DFT results

Q: What does CCSD(T)//ωB97X-D3(BJ) give for the gas-phase dissociation Ti(NH2)(NMe2) → Ti(NMe2) + NH2 (remark: not checked against measurements; a structure keeps a stray imaginary mode; a ground state's spin is unsure)?
A: The bond cleavage energy at 0 K is 4.25 eV.